crystal  symmetry  system  functional  result
α-copper(II) orthovanadate  -  aluminum incorporated on the copper sublattice (Al_{Cu}) (4-fold site), 1 in 6  PBEsol  D(E) averaged from about 0.4 eV below to about 0.4 eV above EF 0.257 states/eV per atom; spin polarisation of the electronic states near the Fermi level -52.21 %; net spin magnetic moment per cell 3.999 μB; highest spin moment of any atom 0.556 μB
Cu₆NbWTe₈  P4̄m2, #115  -  SG4  D(E) averaged from about 0.4 eV below to about 0.4 eV above EF 0.575 states/eV per atom